surface-fluorinated α-Al2O3(0001), 15.3 F nm⁻², ligand transfer F* + TiCl4 → Cl* + TiFCl3, which hands Cl to a top Al atom (originally bonded to 3 O and 3 F), cell area 1.37 nm²
functional: rev-vdW-DF2//r²SCAN+rVV10
remark: r2SCAN+rVV10 missed its lab check on barriers; a surface atom is also pulled from its site
reaction barrier with respect to the adsorbed reactant: 2.46 eV
apparent activation barrier relative to the separated reactants: 2.17 eV
reverse activation energy from the adsorbed products: 0.78 eV

OH-terminated SiO2(101) (α-cristobalite, single silanols, 4.9 OH nm⁻²), etch step (*O)3TiF + HF(g) → (*O)2TiF2···*OH (HF adding across the Ti-O back bond; Ti in place of the reacting Si atom), in-plane cell area of 1.63 nm²
functional: rev-vdW-DF2//r²SCAN+rVV10
remark: r2SCAN+rVV10 missed its lab check on barriers
reaction barrier measured from the adsorbed initial state: 0.28 eV
transition state energy E_TS referenced to the free reactants: -0.09 eV
reverse activation energy: 0.35 eV
overall energy barrier (largest rise from any state to a later one): 0.28 eV

gas-phase electron–SiHFI2 collision process yielding the SiHFI⁺ fragment ion, a neutral I atom and 2 free electrons
functional: r²SCAN-D4//ωB97X-D3(BJ)
remark: not checked against measurements
thermochemical onset at 0 K: 10.93 eV

low-density amorphous structure of InGaZnO4 at 5.53 grams per cubic centimetre, O atom (bonded to 2 Ga and 1 Zn at 1.86 to 2.20 Å), sample 4, generated by quenching, no defect introduced
functional: LAK on r²SCAN geometries
remark: such values missed their lab check; a learned potential made the glass
¹⁷O C_Q: 6.05 MHz

H-capped (001) face of silicon with 2×1 periodicity, gain peak (mostly the Ge-H stretch of GeH bonded to two Si) in the infrared difference spectrum (after less before, reacting groups only, field normal to the surface, 20 cm-1 line width) of the step H* + H* → H2(g) (with both atoms from the first of two neighbouring top atoms that aren't dimerised (SiH-H and GeH-H); each site atom also has an outer H), simulation cell of 2.4 nm²
functional: r²SCAN+rVV10
remark: not checked against measurements; this method's intensities are noisy on Si and Ge, and weak ones by twofold or more; the product may have lower forms
IR intensity gain per cell, expressed as a single line of equal peak height: 25 km/mol

gas-phase dissociative ionization e⁻ + As(OMe)3 → As(OMe)2 + OCH3⁺ (rearranged) + 2 e⁻
functional: PBE0-D3(BJ)//ωB97X-D3(BJ)
remark: not checked against measurements
thermochemical onset at 0 K: 10.48 eV

(CH3)3CNH2 on F/Ir(111) at an F precoverage of 11.6 atoms/nm², A = 1.03 nm²
functional: rev-vdW-DF2
q_Bader(ads): 0.69 e
adsorption-induced work function shift Δφ: -1.91 eV
highest unscaled harmonic adsorbate frequency ω_max: 3243 cm^-1

chlorinated monoclinic HfO2(-111), with 2.3 terminal Cl and 6.9 bridging Cl per nm², one impact of a neutral 25 eV Ar atom, incident along the normal, aimed at a point 0.1 Å from the highest atom, which is Cl, on a line that passes 0.07 Å from Cl 2.1 Å above the top and 0.70 Å from Hf 0.2 Å below the top, slab at 0 K, depths below the host's highest atom, negative above it
functional: r²SCAN molecular dynamics
remark: one trajectory, not a mean
E_kin of the projectile at 1.2 fs: 25.01 eV
E_kin of the projectile at 7.1 fs: 24.90 eV
E_kin of the projectile at 13.1 fs: 23.71 eV
E_kin of the projectile at 19.4 fs: 16.45 eV
E_kin of the projectile at 24.4 fs: 6.51 eV
E_kin of the projectile at 39.8 fs: 0.21 eV

beta-Si3N4 (space group P63/m, No. 176), N-site Ge, charge 0, spin 1/2, on the N site with 3 Si at a mean 1.73 Å, about C3h symmetry, nucleus: Si with 3 N at 1.71 to 1.73 Å and 1 Ge at 2.14 Å, 2.14 Å from the atom with the most spin, mean of 3 alike
functional: r²SCAN on HSE06 geometries
remark: this charge is never the stable one
site spin magnetisation (Voronoi-cell integration): 0.027 electrons

the reaction cyclo[C(CH)CHCHCHCH]* → cyclo[C(C)CHCHCHCH]* + H* on Ru(0001)
functional: harmonic transition-state theory on optB88-vdW//rev-vdW-DF2
remark: the same calculation in rev-vdW-DF2 missed its lab check on barriers
log10(k_f/s⁻¹) at 200 °C: 9.7
log10(k_f/s⁻¹) at 300 °C: 10.3
log10(k_f/s⁻¹) at 400 °C: 10.8
log10 k_b (s⁻¹ per site, unit coverages) at 300 °C: 7.8

PF* dissociation into F* and P* on the Si-terminated (10-11) surface of hexagonal MoSi2
functional: rev-vdW-DF2
remark: not checked against measurements
energy change of the surface reaction, each species adsorbed on its own: -1.32 eV

C11b-WSi2 (314) twin
functional: r2SCAN
remark: not checked against measurements
γ_GB: 2.15 J/m^2
excess volume per area, ΔV/A: 0.24 Å

gaseous MoF5(NHMe), name: pentafluoro(methylamido)molybdenum
functional: ωB97M-V//ωB97X-D3(BJ)
change in anion energy upon geometry optimization from the neutral structure: -0.64 eV

surface step Al(CH3)2Cl2* + Rh(PF3)2* → Rh(CH3)(PF3)2* + Al(CH3)Cl2* on the Al/Rh-terminated (110) face of RhAl
functional: harmonic transition-state theory on rev-vdW-DF2
remark: this method missed its lab check on barriers
log₁₀(k_1/s⁻¹), forward step, per site with θ = 1 for each adsorbed reactant, T = 200 °C: -3.4
log₁₀(k_1/s⁻¹), forward step, per site with θ = 1 for each adsorbed reactant, T = 300 °C: -0.6
log₁₀(k_1/s⁻¹), forward step, per site with θ = 1 for each adsorbed reactant, T = 400 °C: 1.3
log10 k_b (s⁻¹ per site, unit coverages) at 300 °C: 0.7

Ge (space group Fd-3m, No. 227), shear plane (111), shear direction [1-10], remaining stresses zero
functional: PBEsol
remark: the same calculation in r2SCAN missed its lab check
ideal shear strength τ_max (first peak of true stress vs. strain): 5.52 GPa

Li2 Sb1 (space group P-62c, No. 190), after r2SCAN structural relaxation
functional: HSE06
remark: this method found a gap on its coarse mesh, which may be false
mean Fermi velocity v_F: 10.5 ×10⁵ m/s